First-principles data

compound  case  functional  remark  quadrupole coupling C_Q of ¹⁷O [MHz]  field-gradient asymmetry η
low-density non-crystalline InGaZnO4 (mass density 5.24 g/cm³)  O atom (bonded to 1 In, 1 Ga and 1 Zn at 1.85 to 2.01 Å), defect-free, quenched sample 6  DFT (r2SCAN)  such values missed their lab check; a learned potential made the glass  4.97  0.37